{"formula": "CaAl4O7", "sg": "C2/c", "case": "reaction: release_O2", "xc": "the RPA on a reaction (on r²SCAN's orbitals, with some energies from r²SCAN)", "remark": "from its rivals", "energy cost of O2 loss within the random-phase approximation (RPA) [eV per molecule]": 11.28}